Simulation summary

V4W3Cr (1 1 0) (space group No. 123), 4.3 Å film by r2SCAN -> workfunction 4.75 eV
LaPdAuSn2 (1 0 0) (space group No. 129), 4.6 Å film by r2SCAN -> workfunction 4.18 eV
CoMoP2 (11-20) (space group No. 194), 8.2 Å film by N12 -> workfunction 4.45 eV
Sc3IrO (10-10) (space group No. 167), 7.0 Å film by PBEsol -> workfunction 3.17 eV
VSe2, neutral vanadium-on-Se antisite in a sheet, 36-atom cell by optPBE-vdW (remark: doubtful) -> workfunction 5.43 eV
TaMo3Se8 (space group No. 6), 2D sheet, 2 layers by r2SCAN-L -> workfunction 5.36 eV
Rh2AgSn2 (1 0 1) (space group No. 127), 11.4 Å film by r2SCAN+D3(BJ)-ATM -> workfunction 4.40 eV
TiMo4S8Se2, Fe atom occupying a Mo lattice site (FeMo) (site 2 of 4) in a sheet, 1 in 8 by r2SCAN (remark: doubtful) -> workfunction 5.24 eV
SrPd2Si2, (100) surface slab, about 8 Å thick by HISS+SOC -> workfunction 3.81 eV
Sc6GeSe2S3 (space group C2/m), (010) surface, 16.8 Å film by HSEsol -> workfunction 3.00 eV
Ti3SiC, (001) surface slab, about 12 Å thick (on the ordered crystal's own axes), with Ta for the outermost Ti by HSE06 -> workfunction 4.23 eV
BaRh2GaAs (1 0 0) (space group No. 107), 8.4 Å film by BLYP -> workfunction 3.46 eV
ZrWO4 (1 1 0) (space group No. 141), 3.5 Å film by MS0 -> workfunction 3.28 eV
CuIn2AsS2 (1 0 0) (space group No. 119), 6.1 Å film by r2SCAN (remark: doubtful) -> workfunction 4.55 eV
AuGa (11-20) (space group No. 194), 9.6 Å film by r2SCAN -> workfunction 4.46 eV
SrCuPtGe2 (1 0 0) (space group No. 119), 10.7 Å film by HISS -> workfunction 3.84 eV
HfMo2Ga2, (100) film, about 10 Å thick (on the ordered crystal's own axes), with Al for the outermost Ga by BEEF-vdW -> workfunction 4.53 eV
MgAg2Cu, (100) surface slab, about 10 Å thick ({110} on the underlying tetragonal axes) by vdW-DF (remark: doubtful) -> workfunction 3.71 eV
TaPt2, (001) film, about 10 Å thick, with Pd for the outermost Pt by HSE06 -> workfunction 4.83 eV
YScZnIn (1 1 0) (space group No. 216), 7.5 Å film by PBEsol -> workfunction 3.83 eV
Pt4Cu5Ge (1 0 0) (space group No. 2), 8.5 Å film by LDA -> workfunction 5.03 eV
La5CoAu2 (1 0 0) (space group No. 55), 4.5 Å film by r2SCAN -> workfunction 2.67 eV
PdNi2P, (010) surface slab, about 8 Å thick (on the ordered crystal's own axes), with Li for the outermost Pd by PBEsol -> workfunction 3.56 eV
RuNi2Cu (space group R3m), (11-20) surface, 3.8 Å film by HSE06 -> workfunction 4.13 eV